Q: What does hybrid DFT (HSE06) give for a Ga vacancy near the interface of Si3N4 on the polar faces of Al0.25Ga0.75N (3.2 Å into the Al0.25Ga0.75N from interface 1, the metal face, (0001), of Al0.25Ga0.75N against Si3N4) (remark: one site in one model; this method missed its lab check)?
A: The thermodynamic charge transition level ε(0/-1) referenced to the Al0.25Ga0.75N valence band maximum is 1.61 eV, the thermodynamic charge transition level ε(-1/-2) referenced to the Al0.25Ga0.75N valence band maximum is 1.92 eV and the thermodynamic charge transition level ε(-2/-3) referenced to the Al0.25Ga0.75N valence band maximum is 2.37 eV.

Q: What does HISS give for N on O's site near the interface of SiO2 on the polar faces of Al0.25Ga0.75N (2.1 Å into the amorphous SiO2 from interface 2, the N face, (000-1), of Al0.25Ga0.75N against SiO2, at a site bonded to 1 Ga + 1 Si) (remark: one site in one model; the same calculation in HSE06 missed its lab check)?
A: The thermodynamic charge transition level ε(+2/+1) referenced to the Al0.25Ga0.75N valence band maximum is 1.19 eV, the thermodynamic charge transition level ε(+1/0) referenced to the Al0.25Ga0.75N valence band maximum is 1.83 eV and the thermodynamic charge transition level ε(0/-1) referenced to the Al0.25Ga0.75N valence band maximum is 2.53 eV.